CaLaNiFeO<sub>6</sub> [Pc] by DFT-r2SCAN => maximum on-site magnetic moment 2.76 μB, magnetisation μ<sub>0M</sub> 0.53 T, magnetic energy difference ΔE = E<sub>other</sub> − E<sub>FM</sub> (lowest-energy other order) 29 meV per magnetic atom
Fe<sub>2</sub>MnGa [Immm] by DFT-r2SCAN (remark: the magnetic order is undecided) => maximum on-site magnetic moment 3.32 μB, magnetisation μ<sub>0M</sub> 1.92 T, unsigned degree of spin polarisation at E<sub>F</sub> 41 %, magnetic energy difference ΔE = E<sub>other</sub> − E<sub>FM</sub> (lowest-energy other order) 1 meV per magnetic atom